Simulation summary

the reaction Ru(hfac)* + O* → Ru* + CF3C(O)2CHC(CF3)O* on Ru(0001), hfac: hexafluoroacetylacetonate / rev-vdW-DF2 (remark: the saddle is only one stage's, and another may be higher; a lower path, on which other bonds change too, may exist; the barrier may be far too high, as the path may not begin at the reactant's lowest pose; DFT didn't follow the whole path) / stretched Ru-O bond length in the TS geometry (bond breaking) 3.17 angstrom / carbon-oxygen distance in the activated complex (bond being formed) 1.45 angstrom / magnitude of the imaginary frequency at the transition state in the rigid-slab approximation 45 cm-1 / net Bader charge of the adsorbate at the transition state -1.58 e / ZPVE correction to the forward barrier height 0.03 eV